DFT results

amorphous oxide with a metal composition of In:Ga:Zn = 2:3:1, O atom (bonded to 1 In, 2 Ga and 1 Zn; 3.81 Å from the defect) at interstitial H (charge -1; as a hydroxyl; nearest metals Ga at 2.5 Å, In at 2.7 Å, In at 2.8 Å, In at 3.0 Å and Ga at 3.0 Å) by r2SCAN (remark: such values missed their lab check; a learned potential made the glass; it may ionize in a larger cell; metals trap two of the electrons, and in HSE06 such forms are almost never as stable as charge +1) => C_Q(¹⁷O) -1.71 MHz, electric-field-gradient (EFG) asymmetry η 0.84
amorphous In-Zn oxide (In:Zn = 1:3), O atom (bonded to 1 In and 3 Zn; 3.84 Å from the defect) (the higher in coupling of 2 such) at an O vacancy (charge +2; the missing O was bonded to 4 Zn; nearest metals Zn at 2.2 Å, Zn at 2.4 Å, Zn at 2.5 Å, Zn at 2.8 Å and Zn at 3.5 Å) by HSE06 on r2SCAN geometries (remark: such values missed their lab check; a learned potential made the glass; the sign means little, as η is near 1) => C_Q(¹⁷O) -2.48 MHz
amorphous oxide with a metal composition of In:Ga:Zn = 1:2:1, O atom (bonded to 1 In, 2 Ga and 1 Zn; 2.86 Å from the defect) at an O vacancy holding two H (charge 0; as two H on metals; the missing O was bonded to 1 In, 1 Ga and 1 Zn; nearest metals Zn at 1.8 Å, Ga at 2.1 Å, In at 2.6 Å, Ga at 3.1 Å and Ga at 3.2 Å) by HSE06 on r2SCAN geometries (remark: such values missed their lab check; a learned potential made the glass) => C_Q(¹⁷O) 2.75 MHz
amorphous In-Ga oxide (In:Ga = 2:1), O atom (neighbours Ga at 1.85 Å (which has 4 O), In at 2.24 Å (5 O), In at 2.34 Å (5 O), In at 2.54 Å (6 O); 2.3 Å from the defect) at an O vacancy holding one H (charge +1; as H on metal; the missing O was bonded to 2 In and 2 Ga; nearest metals Ga at 1.8 Å, In at 2.2 Å, Ga at 2.3 Å, In at 2.4 Å and Ga at 3.4 Å) by LAK on r2SCAN geometries (remark: such values missed their lab check; a learned potential made the glass; the structure isn't a minimum in HSE06) => C_Q(¹⁷O) -3.09 MHz, electric-field-gradient (EFG) asymmetry η 0.74
a-InGaZnO4 (low density, 4.75 g/cc), O atom (bonded to 2 In and 1 Ga; to 1 In, 1 Ga and 2 Zn without the defect; 1.73 Å from the defect) at an O vacancy (charge +2; the missing O was bonded to 3 In and 1 Ga; nearest metals In at 2.0 Å, In at 2.2 Å, Ga at 2.4 Å, In at 2.8 Å and Zn at 3.6 Å) by HSE06 on r2SCAN geometries (remark: such values missed their lab check; a learned potential made the glass; includes a lasting rearrangement of the glass) => C_Q(¹⁷O) 4.93 MHz
amorphous indium-gallium oxide (1:5 In:Ga), O atom (bonded to 3 Ga at 1.86 to 1.94 Å), defect-free, quenched sample 3 by r2SCAN (remark: such values missed their lab check; a learned potential made the glass) => C_Q(¹⁷O) 4.96 MHz, electric-field-gradient (EFG) asymmetry η 0.28
amorphous indium-gallium oxide (3:1 In:Ga), O atom (bonded to 4 In; 3.66 Å from the defect) at an O vacancy holding two H (charge +2; as one H on metal and a hydroxyl; the missing O was bonded to 3 In and 1 Ga; nearest metals In at 2.1 Å, Ga at 2.2 Å, In at 2.2 Å, In at 2.5 Å and In at 3.4 Å) by HSE06 on r2SCAN geometries (remark: such values missed their lab check; a learned potential made the glass) => C_Q(¹⁷O) -1.92 MHz
amorphous oxide with a metal composition of In:Ga:Zn = 1:4:1, O atom (bonded to 1 In, 1 Ga and 1 Zn; 3.17 Å from the defect) at an O vacancy (charge +2; the missing O was bonded to 1 In, 2 Ga and 1 Zn; nearest metals In at 2.4 Å, Ga at 2.5 Å, Zn at 2.7 Å, Ga at 2.8 Å and Zn at 3.2 Å) by HSE06 on r2SCAN geometries (remark: such values missed their lab check; a learned potential made the glass; includes a lasting rearrangement of the glass) => C_Q(¹⁷O) 5.49 MHz
amorphous gallium-zinc oxide (1:2 Ga:Zn), O atom (bonded to 1 Ga and 2 Zn; 2.02 Å from the defect) at interstitial H (charge -1; as a hydroxyl; nearest metals Zn at 2.4 Å, Zn at 2.5 Å, Ga at 2.6 Å, Zn at 2.7 Å and Ga at 3.2 Å) by LAK on r2SCAN geometries (remark: such values missed their lab check; a learned potential made the glass; the structure isn't a minimum in HSE06; metals trap two of the electrons, and in HSE06 such forms are almost never as stable as charge +1; includes a lasting rearrangement of the glass) => C_Q(¹⁷O) -4.02 MHz
amorphous oxide with a metal composition of In:Ga:Zn = 1:3:6, O atom (bonded to 1 In, 1 Ga and 1 Zn at 1.82 to 2.12 Å) (the higher in coupling of 2 such), defect-free, quenched sample 8 by r2SCAN (remark: such values missed their lab check; a learned potential made the glass) => C_Q(¹⁷O) 3.94 MHz, electric-field-gradient (EFG) asymmetry η 0.38
amorphous gallium-zinc oxide (1:1 Ga:Zn), O atom (bonded to 1 Ga and 3 Zn at 1.84 to 2.15 Å), defect-free, quenched sample 3 by r2SCAN (remark: such values missed their lab check; a learned potential made the glass) => C_Q(¹⁷O) -3.06 MHz, electric-field-gradient (EFG) asymmetry η 0.11
amorphous In-Ga-Zn oxide (In:Ga:Zn = 3:2:1), O atom (bonded to 1 In and 2 Ga at 1.79 to 2.12 Å) (the lower in coupling of 2 such), defect-free, quenched sample 4 by r2SCAN (remark: such values missed their lab check; a learned potential made the glass) => C_Q(¹⁷O) 5.35 MHz, electric-field-gradient (EFG) asymmetry η 0.45
amorphous indium-zinc oxide (5:1 In:Zn), O atom (bonded to 3 In and 1 Zn; 2.90 Å from the defect) at interstitial H (charge +1; as a hydroxyl; nearest metals In at 2.6 Å, In at 2.6 Å, In at 2.6 Å, In at 2.8 Å and Zn at 2.8 Å) by LAK on r2SCAN geometries (remark: such values missed their lab check; a learned potential made the glass; includes a lasting rearrangement of the glass) => C_Q(¹⁷O) 2.43 MHz
amorphous oxide with a metal composition of In:Ga:Zn = 2:1:3, O atom (bonded to 1 In, 1 Ga and 2 Zn at 1.93 to 2.13 Å), defect-free, quenched sample 3 by r2SCAN (remark: such values missed their lab check; a learned potential made the glass) => C_Q(¹⁷O) 1.88 MHz, electric-field-gradient (EFG) asymmetry η 0.86
amorphous indium-zinc oxide (2:1 In:Zn), O atom (bonded to 2 In and 1 Zn; to 2 In and 2 Zn without the defect; 3.03 Å from the defect) at interstitial H (charge -1; as a hydroxyl; nearest metals Zn at 2.4 Å, Zn at 2.7 Å, Zn at 2.7 Å, In at 2.8 Å and In at 2.9 Å) by r2SCAN (remark: such values missed their lab check; a learned potential made the glass; it may ionize in a larger cell; metals trap two of the electrons, and in HSE06 such forms are almost never as stable as charge +1; includes a lasting rearrangement of the glass) => C_Q(¹⁷O) 5.21 MHz, electric-field-gradient (EFG) asymmetry η 0.06
amorphous In2O3, O atom (bonded to 3 In at 2.00 to 2.11 Å), defect-free, quenched sample 7 by r2SCAN (remark: such values missed their lab check; a learned potential made the glass) => C_Q(¹⁷O) 5.22 MHz, electric-field-gradient (EFG) asymmetry η 0.77
amorphous indium-zinc oxide (1:2 In:Zn), O atom (bonded to 1 In and 3 Zn; 2.25 Å from the defect) at interstitial H (charge +1; as a hydroxyl; nearest metals Zn at 2.5 Å, Zn at 2.6 Å, Zn at 2.6 Å, Zn at 2.7 Å and Zn at 2.9 Å) by HSE06 on r2SCAN geometries (remark: such values missed their lab check; a learned potential made the glass; the sign means little, as η is near 1) => C_Q(¹⁷O) 2.29 MHz
amorphous gallium-zinc oxide (5:1 Ga:Zn), O atom (bonded to 2 Ga and 1 Zn; 3.43 Å from the defect) at an O vacancy holding one H (charge +1; as H on metal; the missing O was bonded to 3 Ga; nearest metals Ga at 1.6 Å, Ga at 1.9 Å, Ga at 2.3 Å, Ga at 3.2 Å and Ga at 3.6 Å) by LAK on r2SCAN geometries (remark: such values missed their lab check; a learned potential made the glass; includes a lasting rearrangement of the glass) => C_Q(¹⁷O) 4.38 MHz
amorphous gallium-zinc oxide (1:5 Ga:Zn), O atom (bonded to 1 Ga and 2 Zn; 2.82 Å from the defect) at an O vacancy holding two H (charge 0; as two H on metals; the missing O was bonded to 1 Ga and 3 Zn; nearest metals Zn at 1.6 Å, Ga at 2.0 Å, Zn at 2.2 Å, Zn at 2.3 Å and Ga at 3.3 Å) by r2SCAN (remark: such values missed their lab check; a learned potential made the glass) => C_Q(¹⁷O) 4.83 MHz, electric-field-gradient (EFG) asymmetry η 0.38
amorphous Ga-Zn oxide (Ga:Zn = 2:1), O atom (bonded to 3 Ga; to 4 Ga without the defect; 1.96 Å from the defect) at interstitial H (charge -1; as a hydroxyl; nearest metals Zn at 2.2 Å, Zn at 2.5 Å, Ga at 2.5 Å, Ga at 2.7 Å and Ga at 2.7 Å) by HSE06 on r2SCAN geometries (remark: such values missed their lab check; a learned potential made the glass; the structure isn't a minimum in HSE06; metals trap two of the electrons; includes a lasting rearrangement of the glass) => C_Q(¹⁷O) 4.25 MHz
amorphous oxide with a metal composition of In:Ga:Zn = 10:1:1, O atom (bonded to 4 In; 2.93 Å from the defect) at an O vacancy holding one H (charge +1; as H on metal; the missing O was bonded to 4 In; nearest metals In at 2.1 Å, In at 2.1 Å, In at 2.5 Å, In at 2.9 Å and Zn at 3.7 Å) by r2SCAN (remark: such values missed their lab check; a learned potential made the glass) => C_Q(¹⁷O) 2.39 MHz, electric-field-gradient (EFG) asymmetry η 0.19
amorphous indium-gallium oxide (1:2 In:Ga), O atom (bonded to 1 In and 2 Ga; 3.63 Å from the defect) at interstitial H (charge +1; as a hydroxyl; nearest metals Ga at 2.3 Å, Ga at 2.4 Å, In at 2.5 Å, Ga at 3.0 Å and In at 3.0 Å) by HSE06 on r2SCAN geometries (remark: such values missed their lab check; a learned potential made the glass) => C_Q(¹⁷O) 4.84 MHz